vacancy-compensated B-doped Pca2₁ ZrO₂, B on 6.25% of cation sites and vacancies on 1.56% of O sites (stress-free, one quasi-random Zr30B2O63 cell) was studied in r2SCAN+rVV10, where its average Born effective charge of B equals 2.51 e, its average Born effective charge of Zr equals 5.32 e and its average Born effective charge of O equals -2.61 e.